Formula & System & Theory & Remark & Vertical detachment energy of the anion [eV] \\
\hline
gaseous MoCpH & name: (cyclopentadienyl)hydridomolybdenum & ωB97M-V//ωB97X-D3(BJ) & not checked against measurements & 1.05 \\
gaseous Ti(vinyl)Cl3 & name: trichloro(vinyl)titanium & CCSD(T)//ωB97X-D3(BJ) & not checked against measurements; a large triples correction & 2.68 \\
gaseous Mo(PH3) & name: (phosphine)molybdenum & r2SCAN-D4//ωB97X-D3(BJ) & not checked against measurements; the ion is at best metastable & 0.23 \\
gaseous pyridazine & - & r2SCAN-D4//ωB97X-D3(BJ) & not checked against measurements; more diffuse functions might bind the anion more; the ion is at best metastable & 0.12 \\